rhombohedral La₂CaP(11-20) (#166) (8.0-Å-thick slab) was studied in r²SCAN, where its mean distance to the nearest neighbour equals 3.058 Å, its distance between the film's outermost nuclei equals 6.182 Å and its shortest distance between two atoms equals 2.741 Å.